Simulation summary

At the PBE level, ordered Ge0.25Si0.75O2 (P312) (P312 order with 38% unlike pairs) (remark: doubtful: it includes the strain energy of another functional's geometry) shows a ΔE vs. P3 order of -1.014 meV atom⁻¹.